DFT (r2SCAN) predicts that HfV₃Al₂C₂ (P3m1) has an a-axis length of 2.982 angstrom, a lattice parameter c of 13.47 angstrom, a density ρ of 6.553 g cm⁻³ and an average distance from each atom to its closest neighbor of 2.231 angstrom. PET-OMat-S (machine-learned potential) gives HfRuNiAl (F-43m) a bulk modulus B0 of 174 GPa. hybrid DFT (HSE06) predicts that Ta2VN3 (P-62c) (remark: doubtful: it includes the strain energy of another functional's geometry) has a formation energy of -1.2 eV atom⁻¹. DFT (r2SCAN) gives Al₅N₂P₂As (Imm2) (in the Ga₅N₂P₂As lattice) an average distance from each atom to its closest neighbor of 2.185 angstrom and a mean distance between the Al site and its first-shell neighbors of 2.207 angstrom. WC predicts that HfV₃C₄ (Pm3̄m) has an electronic density of states near the Fermi level (within about 0.2 eV) of 0.533 states/eV per atom. DFT (PBEsol) gives Al₂AsSb (R3m) (+2% axial strain in the [0001] direction) a calculated bandgap energy of 0.4 eV. DFT (PBEsol) gives MoAu₃ (Pmmn) a magnetic moment of 0.2 Bohr magnetons per atom. WC predicts that Pd5In2Cu (I4/mmm) (remark: doubtful) has an electronic density of states near the Fermi level (within about 0.2 eV) of 0.443 states/eV per atom. DD-RSH-CAM+SOC predicts that BeZnPbTe₃ (Cc) has a calculated minimum direct band gap of 1.705 eV. MACE-MPA-0 (machine-learned potential) predicts that LiFeF4 (Cmmm) (+0.8% uniaxial strain along [100]) has a cell volume per atom of 12 A^3/atom. DFT (r2SCAN) gives Pb₇S₂Se₃Te₂ (R3m) a formation energy of -0.4 eV atom⁻¹. hybrid DFT (HSE06) predicts that Sc₆SbAs₂Se₃ (C2/m) has a θD from the mean sound velocity of 396.7 K. DFT (r2SCAN) gives Na₂Ga₂O₂SSe (Pm) (+2% biaxial strain parallel to (001), zero out-of-plane strain) an E_strained − E_unstrained of 5.496 meV/atom and a mean in-plane normal stress in the tension-positive convention of 2.212 GPa. hybrid DFT (HSE06) gives Au2Ag8InSb (C2/m) a highest zone-center phonon frequency of the computed cell of 150.0 cm-1. hybrid DFT (HSE06) predicts that SrCa₂TeSe₂ (Cm) has a cell volume per atom of 30 A^3/atom. hybrid DFT (HSE06) predicts that K2In2SiGe3O12 (P1) has an electron effective mass of 0.37 m₀. DFT (r2SCAN) predicts that In₂AlP₂As (P3m1) has a softest optical mode frequency at q = 0 (negative if unstable) of 51.48 cm-1, a direction-averaged lattice contribution to the thermal conductivity at 300 K of 36.80 W/(m K), a basal-plane (⊥ c) lattice thermal conductivity at T = 300 K of 39.89 W/(m K), a c-axis lattice thermal conductivity at 300 K of 30.61 W/(m K) and a direction-averaged lattice contribution to the thermal conductivity at 300 K with every element isotopically pure of 36.92 W/(m K). DFT (PBEsol) gives WNbFe (Imma) a magnetic moment of 0.3 Bohr magnetons per atom. DFT (PBEsol) gives SrNi2F6 (P-31m) a C44 of 38.67 GPa, a maximum local spin moment of 1.675 μB, a Poisson's ratio (Voigt–Reuss–Hill average) of 0.344, a longitudinal sound speed in the polycrystalline material of 5.140 km/s, a transverse sound velocity vt of the polycrystalline aggregate of 2.508 km/s and a θD from the mean sound velocity of 350.9 K. hybrid DFT (HSE06) predicts that Ca₂ZnY (P4mm) has an electronic density of states near the Fermi level (within about 0.2 eV) of 0.889 states/eV per atom and a mean Fermi velocity ⟨vF⟩ of 2.680 10⁵ m/s. r2SCAN+D3(BJ) gives In₂Al₃As₃P₂ (Imm2) a calculated bandgap energy of 1.6 eV. DFT (PBEsol) gives Nb₆CN₅ (P3̄1m) a softest optical mode frequency at q = 0 (negative if unstable) of 169.1 cm-1, a basal-plane ρe-ph at 300 K of 21.93 uOhm cm, a c-axis resistivity due to electron-phonon scattering at 300 K of 14.62 uOhm cm, an electron-phonon mass enhancement parameter λ of 0.308 and an electronic MFP λe (T = 300 K) of 8.958 nm. DFT (r2SCAN) gives Cu₇Si (Fm3̄m) (+0.5% axial strain in the [110] direction) a density ρ of 8.514 g cm⁻³, an average distance from each atom to its closest neighbor of 2.533 angstrom, a minimum distance from Si to its nearest neighbors of 2.533 angstrom, a distance from Si to its farthest first-shell neighbor of 2.547 angstrom and an average strain perpendicular to the loading direction of -0.163 %. B3LYP+SOC gives Ba3Se2Te (P-3m1) a calculated bandgap energy of 2.6 eV. DD-RSH-CAM gives Zr₂CN₄ (P3̄m1) a calculated minimum direct band gap of 3.737 eV. r2SCAN+rVV10 gives Ca₃YLu₂Co₆ (Cmmm) a calculated bandgap energy of 0.0 eV. r2SCAN+D3(BJ) predicts that C₆Br₄O₆Ru₂ (C2/m) has an a-axis length of 10.58 angstrom, a lattice parameter b of 7.394 angstrom, a lattice parameter c of 9.290 angstrom, a density ρ of 3.299 g cm⁻³, an average distance from each atom to its closest neighbor of 1.539 angstrom and a β angle of the conventional unit cell of 107.2 deg. DFT (LDA) gives YZn₃Al₄ (P4/mmm) an electronic density of states near the Fermi level (within about 0.2 eV) of 0.202 states/eV per atom. MACE-MPA-0 (machine-learned potential) predicts that vanadium monoselenide (VSe) (P6₃/mmc) (remark: not the ground state) has a softest optical mode frequency at q = 0 (negative if unstable) of 159.9 cm-1. DFT (LDA) predicts that CsRbLa₂O₄ (P6̄m2) (ε_biax = +1.5% in the (0001) plane) has a calculated minimum direct band gap of 3.091 eV. DFT (r2SCAN) gives Ge₃Sn (P3m1) (remark: doubtful; metallic, and in good metals electrons carry most of the heat; the lattice part leaves out scattering by electrons, so may be too high) a direction-averaged lattice contribution to the thermal conductivity at 300 K of 7.365 W/(m K) and a basal-plane (⊥ c) lattice thermal conductivity at T = 300 K of 9.160 W/(m K). HSE06+D3(BJ) predicts that In₂Ga₂TeS₅ (Cm) has a formation energy of -0.8 eV atom⁻¹.